Computed values

[HSE] RbCdSb (P63/mmc), on the lattice of CsCdSb: mean distance to the nearest neighbour = 3.248 Å, mean distance from the Rb site to its 12 nearest neighbours = 4.114 Å
[r²SCAN] monoclinic Ba2 Br1 I1 O1 (C2/m) (remark: doubtful: two programs disagree under PBEsol): mean distance to the nearest neighbour = 2.805 Å
[r²SCAN] orthorhombic Au1 Ir1 Mn1 Pt1 (Pmmm), lattice fixed to that of TiIrPtAu: mean distance to the nearest neighbour = 2.742 Å, mean distance from the Mn site to its 12 nearest neighbours = 2.787 Å
[r²SCAN] tetragonal ordered InP0.8Sb0.2 (I-4), lattice fixed to that of In5As4Sb: mean distance to the nearest neighbour = 2.654 Å, mean distance from the P site to its 4 nearest neighbours = 2.643 Å
[r²SCAN] paramontroseite VO2, ε_biax = +2.4% in the (010) plane, all other strains zero: mean distance to the nearest neighbour = 1.862 Å, shortest distance from O to its first shell of neighbours = 1.860 Å, longest distance from O to its first shell of neighbours = 2.102 Å
[HSE] monoclinic Cd2 Pb1 Rb2 Te4 (C2/m), lattice fixed to that of Rb2PbCd2Se4: mean distance to the nearest neighbour = 2.976 Å, mean distance from the Te site to its first shell of neighbours = 2.826 Å
[r²SCAN] trigonal Ga1 P4 Sb3 (P3m1), lattice fixed to that of In3GaP4: mean distance to the nearest neighbour = 2.475 Å, mean distance from the Sb site to its 4 nearest neighbours = 2.577 Å
[HSE] orthorhombic Ca2 F1 P1 (Pmmn), ε_biax = +3% in the (001) plane, all other strains zero: mean distance to the nearest neighbour = 2.653 Å, shortest distance from F to its first shell of neighbours = 2.364 Å, longest distance from F to its first shell of neighbours = 2.495 Å
[HSE] triclinic ordered Zn0.5Cd0.5SnP1.5As0.5 (P1), ε_biax = +2% in the (001) plane, all other strains zero: mean distance to the nearest neighbour = 2.507 Å, shortest distance from Cd to its first shell of neighbours = 2.596 Å, longest distance from Cd to its first shell of neighbours = 2.675 Å
[r²SCAN] cubic Mg2 Ni1 Pd1 (Fm-3m), lattice fixed to that of Mg2NiCu: mean distance to the nearest neighbour = 2.656 Å, mean distance from the Pd site to its 8 nearest neighbours = 2.656 Å
[r²SCAN] RbBeP (P-6m2), on the lattice of RbBeAs: mean distance to the nearest neighbour = 2.694 Å, mean distance from the P site to its 3 nearest neighbours = 2.251 Å
[GGA-PBEsol] rhombohedral Ge1 Mg1 O6 Sc2 (R-3), lattice fixed to that of MgY2GeO6: mean distance to the nearest neighbour = 1.968 Å, mean distance from the Sc site to its 3 nearest neighbours = 2.081 Å
[r²SCAN] tetragonal In1 Rb1 S2 (I4/mcm), lattice fixed to that of KInS2: mean distance to the nearest neighbour = 2.706 Å, mean distance from the Rb site to its 10 nearest neighbours = 3.361 Å
[r²SCAN] monoclinic B3 Ta1 (C2/m), lattice fixed to that of VB3: mean distance to the nearest neighbour = 1.842 Å, mean distance from the Ta site to its 12 nearest neighbours = 2.284 Å
[r²SCAN] monoclinic Hf1 Mg1 O5 Si1 (Cc), lattice fixed to that of MgTiSiO5: mean distance to the nearest neighbour = 1.733 Å, mean distance from the Hf site to its 6 nearest neighbours = 2.042 Å
[r²SCAN] rhombohedral Ca1 Ir1 Rh3 Y1 (R3m), +1.2% shear, axes [0001] and [1-100]: mean distance to the nearest neighbour = 2.792 Å, shortest distance from Ir to its first shell of neighbours = 2.633 Å, longest distance from Ir to its first shell of neighbours = 2.656 Å
[r²SCAN] Cs2NaRhF6 (Fm-3m), +4.5% biaxial strain in the (001) plane, other dimensions held: mean distance to the nearest neighbour = 2.277 Å, shortest distance from F to its first shell of neighbours = 2.010 Å, longest distance from F to its first shell of neighbours = 2.014 Å
[r²SCAN] CsCl-type LiPd (Pm-3m), ε_biax = +3% in the (111) plane, all other strains zero: mean distance to the nearest neighbour = 2.563 Å, shortest distance from Pd to its first shell of neighbours = 2.563 Å, longest distance from Pd to its first shell of neighbours = 2.632 Å
[r²SCAN] Li2GaBS4 (I-4), on the lattice of Li2ScBS4: mean distance to the nearest neighbour = 2.156 Å, mean distance from the Ga site to its 4 nearest neighbours = 2.337 Å
[r²SCAN] monoclinic Be1 Cu1 In1 Se3 (Cm), lattice fixed to that of BeCuGaSe3: mean distance to the nearest neighbour = 2.266 Å, mean distance from the In site to its 4 nearest neighbours = 2.551 Å
[r²SCAN] Hf2GaSi3 (R-3m), on the lattice of Hf2GaAl3: mean distance to the nearest neighbour = 2.758 Å, mean distance from the Si site to its 6 nearest neighbours = 2.619 Å
[r²SCAN] Be3Cd2Zn2S7 (R3m), on the lattice of Be3Cd2Zn2Se7: mean distance to the nearest neighbour = 2.320 Å, mean distance from the S site to its first shell of neighbours = 2.394 Å
[r²SCAN] orthorhombic ordered Cs0.5Rb0.5LiZnO2 (C222), under uniaxial strain of +2% in the [001] direction, other dimensions fixed: mean distance to the nearest neighbour = 2.241 Å, shortest distance from Cs to its first shell of neighbours = 3.219 Å, longest distance from Cs to its first shell of neighbours = 3.840 Å
[r²SCAN] rhombohedral Ga3 In2 N7 Sc2 (R3m), lattice fixed to that of Sc2In2Al3N7: mean distance to the nearest neighbour = 2.161 Å, mean distance from the Ga site to its 6 nearest neighbours = 2.127 Å